First-principles data

MnAg2Rb3Cl9 (P-3m1) was studied in HSE06 hybrid DFT, where its maximum magnitude of the atomic-sphere moment μ(Mn) equals 4.21 Bohr magnetons.
Within r2SCAN+rVV10, C2H9N4NaO3S (P-1) is found to have a single-crystal elastic constant C44 of 16.8 GPa, a single-crystal elastic constant C55 of 4.8 GPa, a single-crystal elastic constant C66 of 7.2 GPa, a single-crystal elastic constant C14 of -0.7 GPa, a single-crystal elastic constant C15 of 0.0 GPa and a single-crystal elastic constant C16 of 4.3 GPa.
Pd2Nb5Ta2 (P-1) was studied in r2SCAN meta-GGA, where its resistivity–mean free path product along the worst axis equals 12.7 ×10⁻¹⁶ Ω m².
ZrNbMn (Imma) was studied in r2SCAN meta-GGA, where its logarithmic derivative of the magnetic moment with respect to volume equals 1.38 and its bulk modulus B equals 114 GPa.
AgCuSr (I-4m2) was studied in r2SCAN meta-GGA, where its n(Cu 3d) per atom summed over filled states equals 9.9, its centre of gravity of the occupied Cu 3d states with respect to the Fermi energy equals -2.72 eV, its n(Ag 4d) per atom summed over filled states equals 9.9 and its centre of gravity of the occupied Ag 4d states with respect to the Fermi energy equals -5.18 eV.
Within r2SCAN+rVV10, C6H8N2 (P21/c) is found to have a single-crystal elastic constant C11 of 15.0 GPa, a single-crystal elastic constant C12 of 9.8 GPa, a single-crystal elastic constant C13 of 6.9 GPa, a single-crystal elastic constant C22 of 15.8 GPa, a single-crystal elastic constant C23 of 10.5 GPa and a single-crystal elastic constant C33 of 28.9 GPa.
KLiTeI6 (P312) was studied in r2SCAN+rVV10, where its minimum Li–I interatomic distance equals 2.94 angstrom, its minimum Te–I interatomic distance equals 2.96 angstrom and its minimum K–I interatomic distance equals 3.44 angstrom.
Within r2SCAN meta-GGA, ZnAuAgSc (F-43m) is found to have a single-crystal elastic constant C11 of 125 GPa, a single-crystal elastic constant C12 of 104 GPa and a single-crystal elastic constant C44 of 40.8 GPa.